{"formula": "Mg3V2O8", "sg": "Cmce, no. 64", "lab value": "optical gap = 3.85 eV (fundamental absorption boundary, optical absorption)", "xc": "HISS", "calculated widest gap near the Fermi level [eV]": 5.968, "calculated gap between filled and empty levels [eV]": 5.968}